First-principles data

According to PBE, hcp Ag (space group P63/mmc) has a lowest zone-centre optic mode frequency (negative when imaginary) of 61.78 1/cm.